Hf3Rh2NiGa2Al [Cm], neutral Hf vacancy (site 2 of 2), 27-atom cell, from the pure elements
functional: r2SCAN+SOC
remark: doubtful: it includes the strain energy of another functional's geometry
formation energy: 3.64 eV

infinite-layer SrCuO2 [P4/mmm]
functional: HSE06
density of states within about 0.4 eV of the Fermi energy: 0.144 states/eV per atom

orthorhombic Sr3Al2Si2 (010) surface [Immm], d_slab = 7.1 Å
functional: PBEsol
density of states within about 0.2 eV of the Fermi energy: 0.622 states/eV per atom

monoclinic Ge3Se2Te (010) surface [P2_1/m], d_slab = 6.1 Å
functional: r2SCAN
VBM depth below vacuum: 4.82 eV

tetragonal HfGeS (100) surface [P4/nmm], d_slab = 3.6 Å
functional: HSE06
density of states within about 0.2 eV of the Fermi energy: 0.425 states/eV per atom

orthorhombic BaAg2SiSe2Te2 [Fmm2]
functional: HSE06
calculated electronic band gap: 1.27 eV

monoclinic TaO2 (001) surface [P2_1/c], d_slab = 5.1 Å
functional: PBEsol
CBM depth below vacuum: 3.93 eV

BaAu3Ge [C2/m], Zn substituting for Au (4-fold site), 1 in 18
functional: r2SCAN+rVV10
substitution energy: 0.30 eV

rhombohedral BiFeO3 [R3c], Rh substituting for Bi, 1 in 8
functional: mBEEF
M_tot per cell: 0.000 Bohr magnetons
largest local spin magnetic moment μ_spin: 3.980 Bohr magnetons

Si3C [Cmcm], (001) surface, 8.3 Å film
functional: MS-PBEl
work function Φ: 4.61 eV

trigonal Ru4Rh3Co5 [P3m1]
functional: PBEsol
density of states within about 0.4 eV of the Fermi energy: 1.192 states/eV per atom
spin polarization near the Fermi level: -0.70 %
largest local spin magnetic moment μ_spin: 1.729 Bohr magnetons

orthorhombic La2Cu2O5 (010) surface [Pbam], d_slab = 10.4 Å
functional: HSE06
remark: doubtful: it includes the strain energy of another functional's geometry
surface energy: 0.51 J/m²

monoclinic ordered Cs0.6Rb0.4I [C2/m]
functional: mBEEF
remark: doubtful: it includes the strain energy of another functional's geometry
ΔEf: -1.85 eV atom⁻¹

orthorhombic W2MoCo3 (110) surface [Pmm2], d_slab = 8.5 Å
functional: SOGGA
work function Φ: 4.91 eV

orthorhombic ZrTi3Fe4H4 [Fmm2]
functional: r2SCAN
isotropic Poisson ratio (VRH): 0.306
speed of sound (longitudinal, polycrystalline): 6.740 km s⁻¹
polycrystalline transverse sound velocity: 3.563 km s⁻¹
elastic-constant Debye temperature TD: 555.0 K

tetragonal SrScIn [P4/nmm]
functional: PET-OMAD-S (machine-learned potential)
remark: without LO-TO splitting
top zone-centre optical mode: 185 1/cm

hexagonal CaZnGe (10-10) surface [P-62m], d_slab = 11.9 Å
functional: r2SCAN
surface energy: 1.10 J/m²

TaRuGe [P-6m2], (11-20) surface, 6.4 Å film
functional: PBEsol
density of states within about 0.2 eV of the Fermi energy: 0.903 states/eV per atom

hexagonal TaRu3 (0001) surface [P6_3/mmc], d_slab = 4.3 Å
functional: r2SCAN
density of states within about 0.2 eV of the Fermi energy: 1.152 states/eV per atom

tetragonal ordered Sn0.1Ge0.3Si0.6 [I-4m2], In_Si center (next to 2 Ge and 2 Si), substituted fraction x = 1/30
functional: LDA
remark: doubtful: it includes the strain energy of another functional's geometry
substitution energy: 0.63 eV

Au2InAl3 [P-4m2], Mg substituting for In, 1 in 4
functional: vdW-DF3-opt2
density of states within about 0.4 eV of the Fermi energy: 0.304 states/eV per atom

InAl2B [C2/m]
functional: r2SCAN
density of states within about 0.4 eV of the Fermi energy: 0.281 states/eV per atom

tetragonal TaV2W3 [P4/mmm]
functional: HSE06
density of states within about 0.4 eV of the Fermi energy: 0.691 states/eV per atom

CaScNi2Al4 [Amm2], (010) surface, 8.0 Å film
functional: r2SCAN
surface energy: 1.61 J/m²